Calculated properties

compound  case  theory  remark  result
gaseous SnCl3(StBu)  -  PBE0-D3(BJ)  -  shortest Sn-Cl bond length (center to ligand) 2.304 Å; d_max(Sn-Cl), center to ligand 2.316 Å; central-atom-to-ligand Sn-S distance 2.356 Å; intrinsic atomic orbital partial charge on the central tin 1.18 e; QTAIM charge on the central Sn 1.92 e
gaseous SnCl4(PH3)⁺  doublet, in loosely held pieces, cation of: tetrachloro(phosphine)tin  ωB97X-D3(BJ)  DFT may falsely share the charge between the ion's pieces  minimum Sn-Cl distance 2.244 Å; Sn–P interatomic distance 3.841 Å
gaseous SnCl2(NEt2)⁻  singlet, anion of: dichloro(diethylamido)tin  ωB97X-D3(BJ)  -  minimum center–ligand bond length r(Sn–Cl) 2.479 Å; maximum centre-to-ligand Sn–Cl distance 2.518 Å; Sn–N interatomic distance 2.102 Å; θ(Cl–Sn–Cl) 98 degrees; smallest ∠(Cl–Sn–N) 95 degrees; maximum Cl–Sn–N valence angle 96 degrees
gaseous SnCl3(OMe)⁻  doublet, anion of: trichloro(methoxo)tin  ωB97X-D3(BJ)  -  minimum center–ligand bond length r(Sn–Cl) 2.440 Å; maximum centre-to-ligand Sn–Cl distance 2.504 Å; Sn–O interatomic distance 1.979 Å; smallest Cl–Sn–Cl bond angle 108 degrees; maximum Cl-Sn-Cl angle 137 degrees; smallest ∠(Cl–Sn–O) 93 degrees
gaseous SnCl4(PH3)⁻  doublet, anion of: tetrachloro(phosphine)tin  ωB97X-D3(BJ)  -  minimum center–ligand bond length r(Sn–Cl) 2.398 Å; maximum centre-to-ligand Sn–Cl distance 2.508 Å; Sn–P interatomic distance 3.208 Å; smallest Cl–Sn–Cl bond angle 98 degrees; maximum Cl-Sn-Cl angle 152 degrees; smallest ∠(Cl–Sn–P) 71 degrees
gaseous SnCl3(NMe2)  -  PBE0-D3(BJ)  -  shortest Sn-Cl bond length (center to ligand) 2.301 Å; d_max(Sn-Cl), center to ligand 2.319 Å; central-atom-to-ligand Sn-N distance 1.996 Å; intrinsic atomic orbital partial charge on the central tin 1.35 e; QTAIM charge on the central Sn 2.08 e